Calculated properties

At the r²SCAN level, the (001) surface of Nb7Pd4Pt12Au4 (C2/m) shows a surface energy γ of 1.8 J m⁻². At the r²SCAN level, PdRhBa2(10-12) surface (P-3m1) shows a surface energy γ of 0.6 J m⁻².